First-principles data

Calculations on the (001) facet of monoclinic BiAlB2O6 [C2] (outermost layer half a plane of Bi, subsurface O) with r2SCAN meta-GGA yield a displacement of surface bismuth atoms away from the middle of the slab of -0.85 Å.
With r²SCAN+rVV10, we obtain for the (31-1) facet of monoclinic Ca2SrBaSe4 [P2/m] (outermost layer Ca2SrBaSe4, subsurface Ca2SrBaSe4) a surface energy γ of 0.88 J/m^2.
Calculations on N on Te's site in CdZnTe2 [Cm] (site 2a at 0.68 0 0.53, in the growth that favours it most) with r²SCAN+rVV10 with HSE06 band edges yield a defect formation energy at mid-gap of 2.12 eV.
Calculations on a H_i center in monoclinic Al2La4O9 [P2_1/c] (in the growth that favours it most) with r²SCAN with HSE06 band edges yield a charge-state +1 formation energy (EF at the VB maximum) of -2.20 eV and a charge-state -1 formation energy (EF at the VB maximum) of 5.31 eV.